Computed values

Li5Nb6O18 [P1]
functional: DFT (r2SCAN)
elastic constant C$_{44}$: 66.8 GPa
elastic constant C$_{55}$: 69.9 GPa
elastic constant C$_{66}$: 68.9 GPa
elastic constant C$_{14}$: -2.6 GPa
elastic constant C$_{15}$: -11.6 GPa
elastic constant C$_{16}$: 3.9 GPa

Ga2AlTe3 [C2/m]
functional: r²SCAN+rVV10
elastic constant C$_{46}$: 8.8 GPa

Ag$_{4}$Al$_{7}$ [C2/m]
functional: DFT (r2SCAN)
elastic constant C$_{44}$: 36.5 GPa
elastic constant C$_{55}$: 52.5 GPa
elastic constant C$_{66}$: 42.4 GPa
elastic constant C$_{15}$: -9.0 GPa
elastic constant C$_{25}$: -2.6 GPa
elastic constant C$_{35}$: 2.0 GPa

MgO$_{6}$Sc$_{2}$Sn [R3]
functional: DFT (r2SCAN)
elastic constant C$_{11}$: 306 GPa
elastic constant C$_{12}$: 141 GPa
elastic constant C$_{13}$: 103 GPa
elastic constant C$_{33}$: 254 GPa
elastic constant C$_{44}$: 83.9 GPa
elastic constant C$_{14}$: 10.8 GPa

Al$_{3}$C$_{3}$Cr$_{4}$Sc$_{2}$ [C2/c]
functional: DFT (r2SCAN)
elastic constant C$_{44}$: 107 GPa
elastic constant C$_{55}$: 104 GPa
elastic constant C$_{66}$: 128 GPa
elastic constant C$_{15}$: 1.2 GPa
elastic constant C$_{25}$: 0.5 GPa
elastic constant C$_{35}$: -1.5 GPa

Tl2AgI3 [R-3]
functional: r²SCAN+rVV10
elastic constant C$_{11}$: 33.5 GPa
elastic constant C$_{12}$: 15.1 GPa
elastic constant C$_{13}$: 15.3 GPa
elastic constant C$_{33}$: 45.5 GPa
elastic constant C$_{44}$: 7.7 GPa
elastic constant C$_{14}$: -1.2 GPa

C$_{5}$Ni$_{3}$Y$_{4}$ [C2/m]
functional: DFT (r2SCAN)
elastic constant C$_{46}$: -7.9 GPa

C$_{11}$H$_{12}$AgBrN$_{2}$ [P$\bar{1}$]
functional: r²SCAN+rVV10
elastic constant C$_{44}$: 8.4 GPa
elastic constant C$_{55}$: 3.6 GPa
elastic constant C$_{66}$: 5.7 GPa
elastic constant C$_{14}$: -0.1 GPa
elastic constant C$_{15}$: 2.0 GPa
elastic constant C$_{16}$: 0.3 GPa

Al$_{2}$Ho$_{3}$Ni$_{6}$ [Im$\bar{3}$m]
functional: DFT (r2SCAN)
elastic constant C$_{11}$: 169 GPa
elastic constant C$_{12}$: 84.5 GPa
elastic constant C$_{44}$: 73.2 GPa

CoFeS$_{4}$ [P2$_{1}$/c]
functional: DFT (r2SCAN)
elastic constant C$_{11}$: 309 GPa
elastic constant C$_{12}$: 47.0 GPa
elastic constant C$_{13}$: 41.6 GPa
elastic constant C$_{22}$: 269 GPa
elastic constant C$_{23}$: 70.5 GPa
elastic constant C$_{33}$: 273 GPa

Pd$_{4}$ScSn [C2/m]
functional: DFT (r2SCAN)
elastic constant C$_{46}$: -3.6 GPa

La$_{4}$N$_{2}$Sb$_{2}$Se [C2/m]
functional: r²SCAN+rVV10
elastic constant C$_{11}$: 58.7 GPa
elastic constant C$_{12}$: 25.9 GPa
elastic constant C$_{13}$: 18.6 GPa
elastic constant C$_{22}$: 90.3 GPa
elastic constant C$_{23}$: 49.9 GPa
elastic constant C$_{33}$: 76.1 GPa

CaCoGe$_{3}$ [I4mm]
functional: DFT (r2SCAN)
elastic constant C$_{11}$: 145 GPa
elastic constant C$_{12}$: 57.0 GPa
elastic constant C$_{13}$: 67.0 GPa
elastic constant C$_{33}$: 159 GPa
elastic constant C$_{44}$: 36.7 GPa
elastic constant C$_{66}$: 45.9 GPa

GeP$_{2}$S$_{3}$Sc$_{6}$ [C2/m]
functional: DFT (r2SCAN)
elastic constant C$_{11}$: 209 GPa
elastic constant C$_{12}$: 39.6 GPa
elastic constant C$_{13}$: 39.5 GPa
elastic constant C$_{22}$: 182 GPa
elastic constant C$_{23}$: 71.6 GPa
elastic constant C$_{33}$: 179 GPa

Au5Ge [Cmmm]
functional: DFT (r2SCAN)
remark: elastically unstable
elastic constant C$_{11}$: 161 GPa
elastic constant C$_{12}$: 130 GPa
elastic constant C$_{13}$: 88.8 GPa
elastic constant C$_{22}$: 209 GPa
elastic constant C$_{23}$: 119 GPa
elastic constant C$_{33}$: 152 GPa

Mo$_{3}$Ti$_{4}$ [C2/m]
functional: DFT (r2SCAN)
elastic constant C$_{46}$: -19.5 GPa